{"formula": "monoclinic Al₄BP₅", "sg": "Cm, #8", "xc": "r²SCAN", "ΔE_f [eV atom⁻¹]": -0.57}
{"formula": "monoclinic Ni₂Cu₃", "sg": "C2/m, #12", "xc": "SevenNet-l3i5 (machine-learned potential)", "ΔE_f [eV atom⁻¹]": 0.02}
{"formula": "Ti2Ta3Nb2C7", "sg": "R3m", "xc": "PBEsol", "ΔE_f [eV atom⁻¹]": -0.75}
{"formula": "cubic Sr₃Li", "sg": "Fm-3m, #225", "xc": "PET-OMAD-S (machine-learned potential)", "ΔE_f [eV atom⁻¹]": 0.09}
{"formula": "monoclinic CoPdNi₂", "sg": "C2/m, #12", "xc": "PBE", "ΔE_f [eV atom⁻¹]": 0.05}
{"formula": "wurtzite magnesium selenide", "xc": "PW91", "remark": "doubtful: it includes the strain energy of another functional's geometry", "ΔE_f [eV atom⁻¹]": -1.32, "observed": "MgSe (NaCl type (B1), Fm-3m): formation enthalpy -272 kJ/mol (298 K)"}
{"formula": "quartz (silicon dioxide)", "sg": "P3₁21, #152", "xc": "PBE", "ΔE_f [eV atom⁻¹]": -2.65, "observed": "formation enthalpy -910.9 kJ/mol (low quartz (α-quartz), 298 K)"}
{"formula": "monoclinic Be₆TeS₅", "sg": "Cm, #8", "xc": "PBEsol", "ΔE_f [eV atom⁻¹]": -0.92}
{"formula": "B2 nickel monoaluminide", "xc": "PBE", "remark": "doubtful: it includes the strain energy of another functional's geometry", "ΔE_f [eV atom⁻¹]": -0.63, "observed": "formation enthalpy -120 kJ/mol, or -0.61 eV/atom (B2)"}
{"formula": "NaBiAsBr", "sg": "R3m", "xc": "LDA", "remark": "doubtful: it includes the strain energy of another functional's geometry", "ΔE_f [eV atom⁻¹]": -0.77}
{"formula": "triclinic Li₈Se₃SO₁₆", "sg": "P1, #1", "xc": "PBE", "remark": "doubtful: it includes the strain energy of another functional's geometry", "ΔE_f [eV atom⁻¹]": -1.31}
{"formula": "monoclinic Ti₃Nb₂CN₄", "sg": "Cm, #8", "xc": "r²SCAN+SOC", "remark": "doubtful: it includes the strain energy of another functional's geometry", "ΔE_f [eV atom⁻¹]": -1.51}